{"compound": "Pb3 Si1 Zr5", "space_group": "#193", "method": "r²SCAN", "electron-phonon resistivity at 300 K [μΩ cm]": 64}
{"compound": "Hf1 Ir4 Mg3", "space_group": "#123", "method": "r²SCAN", "electron-phonon resistivity at 300 K [μΩ cm]": 4}
{"compound": "Ca2 Er3 Te6", "space_group": "#12", "method": "r²SCAN", "electron-phonon resistivity at 300 K [μΩ cm]": 35}
{"compound": "Ge2 Nb3", "space_group": "#127", "method": "r²SCAN", "electron-phonon resistivity at 300 K [μΩ cm]": 64}